DFT results

The nitrogen-nitrogen pair (NO–NO) in tetragonal HfSiO4 (I41/amd, No. 141) (charge -1, spin 1/2, about C1 symmetry, nucleus: O with 1 Si at 1.63 Å and 2 Hf at 2.12 to 2.25 Å, 2.81 Å from the atom with the most spin) was studied in HSE06 (remark: this charge is never the stable one; the sign means little, as η is near 1), where its ¹⁷O quadrupole coupling constant equals -2.73 MHz and its ηQ equals 1.
The zinc-iron pair (ZnGa–FeGa) in monoclinic Ga2O3 (charge -1, spin 5/2, on the Ga site with 4 O at a mean 1.84 Å and the Ga site with 6 O at a mean 2.00 Å, about C1 symmetry, nucleus: O with 1 Fe at 1.88 Å, 1 Ga at 1.89 Å and 1 Zn at 1.93 Å, 1.88 Å from the atom with the most spin) was studied in r2SCAN on HSE06 geometries, where its ¹⁷O quadrupole coupling constant equals 2.98 MHz and its N↑ − N↓ in the atom's Voronoi cell equals 0.227 electrons.
The oxygen-silicon pair (O_{i}–Si_{Al}) in sapphire (Al2O3) (charge 0, spin 1/2, about C1 symmetry, nucleus: O with 4 Al at 1.86 to 1.98 Å, 4.04 Å from the atom with the most spin) was studied in r2SCAN on HSE06 geometries (remark: this charge is never the stable one), where its ¹⁷O quadrupole coupling constant equals 2.02 MHz and its N↑ − N↓ in the atom's Voronoi cell equals 0.032 electrons.
Within r2SCAN on HSE06 geometries, a scandium dopant on a hafnium site (ScHf) in HfZrO4 (Pc, No. 7) (polar orthorhombic phase, Hf and Zr in alternate (001) planes, charge +1, spin 1, about C1 symmetry, nucleus: O with 1 Hf at 2.03 Å, 1 Sc at 2.14 Å and 1 Zr at 2.15 Å, 2.65 Å from the atom with the most spin) (remark: a lower, rearranged state exists) is found to have a ¹⁷O quadrupole coupling constant of -1.13 MHz and a N↑ − N↓ in the atom's Voronoi cell of 0.105 electrons.
La on Hf's site next to Zr on Hf's site in monoclinic HfO2 (P21/c) (charge +1, spin 1, about C1 symmetry, nucleus: O with 1 O at 2.10 Å and 4 Hf at 2.20 to 2.45 Å, 4.9 Å from the atom with the most spin) was studied in r2SCAN on HSE06 geometries, where its ¹⁷O quadrupole coupling constant equals -6.39 MHz and its N↑ − N↓ in the atom's Voronoi cell equals 0.416 electrons.
Ba on Zr's site in monoclinic ZrO2 (P21/c) (charge -1, spin 1/2, about C1 symmetry, nucleus: O with 3 Zr at 2.06 to 2.14 Å, 2.7 Å from the atom with the most spin) was studied in r2SCAN on HSE06 geometries (remark: this charge is never the stable one), where its ¹⁷O quadrupole coupling constant equals -0.47 MHz and its N↑ − N↓ in the atom's Voronoi cell equals 0.025 electrons.
An iridium dopant on a zinc site (IrZn) in wurtzite ZnO (P63mc, No. 186) (charge +2, spin 1/2, about Cs symmetry, nucleus: O with 4 Zn at 1.94 to 1.98 Å, 3.93 Å from the atom with the most spin) was studied in DD-PBE0 on HSE06 geometries (remark: sensitive to the k-mesh), where its ¹⁷O quadrupole coupling constant equals 0.35 MHz and its N↑ − N↓ in the atom's Voronoi cell equals 0.005 electrons.
An yttrium dopant on a titanium site (YTi) in rutile TiO2 (charge 0, spin 1/2, about C1 symmetry, nucleus: O with 3 Ti at 1.94 to 2.00 Å, 2.76 Å from the atom with the most spin) was studied in PBEsol on HSE06 geometries (remark: the sign means little, as η is near 1), where its ¹⁷O quadrupole coupling constant equals 0.90 MHz.